Compound	Symmetry	Functional	Volume [Å³/atom]
TaIrGe	P-6m2	rSCAN	15.3
BaAuIn2Si	I4mm	WC	24.6